First-principles data

compound & symmetry & case & functional & remark & result & observed \\
\hline
HfVSe4 & P2/m & - & r²SCAN & - & net magnetization 0.19 μB per atom & - \\
EuLaZnIn & Imm2 & - & PBEsol & - & volume 27.3 A^3/atom & - \\
TeS & P63/mmc & - & SCAN+rVV10 & doubtful & avg. Fermi velocity v_F 6.681 10⁵ m/s & - \\
BaSr₃Sn₄O₁₂ & P4/mmm & - & HSE06 & - & computed energy gap 2.93 eV & - \\
ZnO & F-43m & -1.6% uniaxial strain along [110] & DD-RSH-CAM & - & computed energy gap 3.74 eV & unstrained ZnO (zinc blende, F-43m): band gap = 3.27 eV \\
Fr₂BaSrF₆ & Fm3̄m & -1% equibiaxial strain in (111) & r²SCAN & - & volume 23.7 A^3/atom & - \\
scheelite ScVO₄ & - & -2% equibiaxial strain in (110) & PBEsol & - & strain-induced change in total energy 3.050 meV/atom; average in-plane stress (σ_xx + σ_yy)/2 (tensile > 0) -2.294 GPa & - \\
ZrPt₇ & Fm3̄m & - & r²SCAN & - & volumetric mass density 19.13 g/cm3; mean NN distance 2.817 Å; cell length a 7.968 Å; average distance from the Zr site to its 12 nearest neighbors 2.817 Å & - \\